{"compound": "MgPb3S4", "space_group": "No. 123", "system": "(001)-plane biaxial strain: +2%", "method": "HLE16", "orientationally averaged effective hole mass (harmonic average) [mₑ]": 0.253}